## Ba2Sr6Ca [C2/m, #12]
r²SCAN results
average volume per atom: 57 Å^3/atom

## SnGe6 [R-3m], neutral Ge vacancy (site 5 of 6), 42-atom cell
AM05 results
D(E) averaged from about 0.4 eV below to about 0.4 eV above EF: 0.185 states/eV per atom

## MnTe2 [P-3m1, #164], vanadium replacing Mn, 1-in-9 replacement
HSE03 results
remark: doubtful: the k-mesh, or the interpolation on it, may be too coarse
net spin magnetisation per cell: 27.31 Bohr magnetons

## MgBePb2P4 [I-4, #82]
HSE06 results
Voigt–Reuss–Hill shear modulus: 35.57 GPa
E_Hill: 90.04 GPa
elastic constant C11: 91.76 GPa
elastic constant C12: 48.99 GPa
elastic constant C13: 47.69 GPa
elastic constant C33: 105.0 GPa

## InSbS [C2/m, #12]
HSE06+D3 results
average volume per atom: 31 Å^3/atom

## Ti10Sn7 [P-31m, #162], (10-11) surface plane, 8.7 Å thick film
LDA results
E_vac − EF: 4.0 eV

## Mg3Cd3S4Te2 [P3m1, #156], I replacing Te (next to 1 Cd and 3 Mg), 1-in-8 replacement
PET-OMat-S (machine-learned potential) results
energy of substitution: 0.0 eV

## Cs2MgCdSbAs [I2_12_12_1, #24]
TPSS results
formation enthalpy: -0.5 eV atom⁻¹

## Cs2K2HgAs2 [R-3m, #166], neutral K vacancy, 28-atom host supercell
PBEsol results
remark: doubtful
net spin magnetisation per cell: 0.249 Bohr magnetons
largest single-site spin moment (m_max): 0.021 Bohr magnetons

## Au4In3Sn3Sb2 [Cm, #8], neutral Sn-on-In antisite (site 3 of 3), 36-atom host supercell
HSE06 results
D(E) averaged from about 0.4 eV below to about 0.4 eV above EF: 0.343 states/eV per atom

## TaNb2W2Mo, (100)-cut slab, thickness: approx. 10 Å, indexing: ordered cell, substitution: Ti for outermost Mo
r²SCAN results
E_vac − EF: 3.8 eV

## Ag2CdGeSe3Te [Cm, #8], (010) surface plane, 16.8 Å thick film
LDA results
ionization energy: 5.6 eV